| crystal | space group | system | functional | peak power factor with electrons at 900 K for 10 fs [μW/(cm K²)] | peak power factor with holes at 900 K for 10 fs [μW/(cm K²)] |
|---|---|---|---|---|---|
| SrRb2Ge4 | R3m, rhombohedral | temperature: 900, doping: 19 | a relaxation time of 10 fs in r2SCAN with spin-orbit coupling | 53.6 | 48.8 |